DFT-PBEsol gives InBN2 [P-4m2] (remark: doubtful) a mean clamped-ion dielectric constant of 8.267 and a mean long-wavelength refractive index of 2.875. DFT (LDA) gives NaScCuAgCl6 [R3] (remark: doubtful: it includes the strain energy of another functional's geometry) an energy relative to the composition-weighted average of NaScAg2Cl6 and NaScCu2Cl6 in their R3 forms of 3.561 meV per atom.